Calculated properties

| Compound | Case | Theory | Remark | Thermodynamic threshold energy at 0 K [eV] |
|---|---|---|---|---|
| gas-phase dissociative ionization e⁻ + Mo(NtBu)(NMe2) → Mo(NtBu) + NMe2⁺ + 2 e⁻ | - | B2GP-PLYP-D3(BJ)//ωB97X-D3(BJ) | not checked against measurements; a ground state's spin is unsure; spin-contaminated; the ion is taken intact, though it has a lower isomer | 12.48 |
| the gas-phase dissociative electron attachment e⁻ + BCl2(NH3) → BCl(NH3) + Cl⁻ | - | PBE0-D3(BJ)//ωB97X-D3(BJ) | not checked against measurements | 1.04 |
| F⁻ + TaF⁺ ion-pair channel of gas-phase TaF2 under electron impact | - | r2SCAN-D4//ωB97X-D3(BJ) | not checked against measurements; a ground state's spin is unsure | 11.00 |
| the gas-phase dissociative ionization e⁻ + VOBr2 → VBr2 + O⁺ + 2 e⁻ | - | r2SCAN-D4//ωB97X-D3(BJ) | not checked against measurements | 19.92 |
| gas-phase ion-pair formation e⁻ + Ru(chd) → Ru⁻ + chd⁺ + e⁻ | chd: 1,3-cyclohexadiene | ωB97M-V//ωB97X-D3(BJ) | not checked against measurements; unsure, as CCSD(T) disagrees; an atom's spin-orbit lowering may be too small | 9.24 |
| gas-phase dissociative ionization e⁻ + SeH(tBu) → SeH⁺ + tBu + 2 e⁻ | - | r2SCAN-D4//ωB97X-D3(BJ) | not checked against measurements | 12.11 |
| dissociative electron capture by gaseous Nb(SiH3)F4 to give Nb(SiH3)F3⁻ and atomic fluorine | - | ωB97M-V//ωB97X-D3(BJ) | not checked against measurements | 3.39 |
| gas-phase ion-pair formation e⁻ + SnMe3F → SnMe3⁺ + F⁻ + e⁻ | - | B2GP-PLYP-D3(BJ)//ωB97X-D3(BJ) | not checked against measurements | 8.24 |